Task: estimate the rev-vdW-DF2 result for MoWTe4 [P-6m2].
Answer: mean atomic volume 25 A^3/atom

Q: What does DFT (LDA) give for CdI2-type hafnium diselenide ((0001) in-plane biaxial strain of +3%, no out-of-plane cell relaxation) (remark: without LO-TO splitting)?
A: The highest-frequency Γ mode without LO–TO splitting is 204 cm⁻¹.

In the lab, KCl (Fm-3m) shows a band gap of 8.5 eV (rock-salt, approximate).
Q: What does HSE06@PBE give for sylvite (potassium chloride)?
A: The computed direct band gap is 6.545 eV.

Task: estimate the PBEsol+D3(BJ) result for Al3P2As [P3m1].
Answer: E_form -0.5 eV atom⁻¹